DFT results

## LiHgBr3 (space group C2/m), +1% biaxial strain in the (001) plane
CHGNet 0.3.0+D3(BJ) (machine-learned potential) results
volume: 29 A^3/atom